Computed values

## gas-phase ion-pair dissociation e⁻ + CrI2 → CrI⁺ + I⁻ + e⁻
B2GP-PLYP-D3(BJ)//ωB97X-D3(BJ) results
remark: not checked against measurements
0 K thermochemical limit for the reaction: 7.49 eV

## gas-phase ion-pair dissociation e⁻ + MoF2(NH2) → MoF(NH2)⁺ + F⁻ + e⁻
B2GP-PLYP-D3(BJ)//ωB97X-D3(BJ) results
remark: not checked against measurements
0 K thermochemical limit for the reaction: 9.84 eV

## capture of a free electron by vapor-phase MoCl5(OH) with dissociation to MoCl5⁻ + OH
B2GP-PLYP-D3(BJ)//ωB97X-D3(BJ) results
remark: not checked against measurements
0 K thermochemical limit for the reaction: -1.80 eV

## Cl⁺ fragment ion production via e⁻ + InCl(OH)2 → In(OH)2 + Cl⁺ + 2e⁻ in the gas phase
B2GP-PLYP-D3(BJ)//ωB97X-D3(BJ) results
remark: not checked against measurements
0 K thermochemical limit for the reaction: 16.59 eV